1. vdW heterojunction of 1L MgBr2 on 1L GaSe with antiparallel AbbA-CbA stacking order, atomic planes listed from the bottom, A/B/C for anions, layers strained to share one in-plane unit cell: r²SCAN+rVV10 (remark: not checked against measurements) valence band maximum relative to the vacuum above (at 0.21 of the way from Γ to K) -5.884 eV, share of the valence band maximum on layer 1 from the bottom 97 %, share of the valence band maximum on layer 2 from the bottom 3 %, conduction band minimum relative to the vacuum above (at Γ) -3.532 eV, share of the conduction band minimum on layer 1 from the bottom 98 %, share of the conduction band minimum on layer 2 from the bottom 2 %
2. an α-In2Se3-type monolayer of AlInTe3 (Te-Al-Te-In-Te from the bottom), the polar form is the one with its fourfold metal below, in the reversed form with its fourfold metal above, on the polar form's lattice: PBEsol with spin-orbit coupling (remark: not checked against measurements) valence band maximum relative to the vacuum above (at 0.32 of the way from Γ to M) -4.643 eV, conduction band minimum relative to the vacuum above (at 0.95 of the way from Γ to M) -3.756 eV
3. a bilayer of HfSSe (S-Hf-Se from the bottom) on HfSe2 in AbC AbC stacking, sites lettered from the bottom, anions in capitals, strained to a common lattice: optB86b-vdW (remark: not checked against measurements) valence band maximum relative to the vacuum above -5.538 eV, conduction band minimum relative to the vacuum above -5.200 eV
4. SnS-type PbSnSeTe monolayer with an upper Sn–Te sublayer and a lower Pb–Se sublayer, optimized from a polar starting geometry: HSE06 on r²SCAN+rVV10 geometries (remark: not checked against measurements) valence band maximum relative to the vacuum above (at 0.83 of the way from Γ to X) -4.430 eV, conduction band minimum relative to the vacuum above (at 0.11 of the way from X to S) -3.409 eV